With RPBE//rev-vdW-DF2, we obtain for SiH adsorbed on Mo(110) already carrying 10.7 O adatoms per square nanometre (1.12 nm² of surface per periodic cell) (remark: the same calculation in rev-vdW-DF2 missed its lab check on clean surfaces; the layer has a lower arrangement that the search missed) a formation energy (against SiH4(g) and H2(g)) of -0.65 eV and a change in adsorption energy from the clean surface (positive if weaker) of 0.55 eV.

With optB88-vdW//rev-vdW-DF2, we obtain for CH3C(CH)OH adsorbed on Ni(111) (remark: the same calculation in rev-vdW-DF2 missed its lab check) a formation energy (against CH4(g), H2O(g) and H2(g)) of 2.63 eV.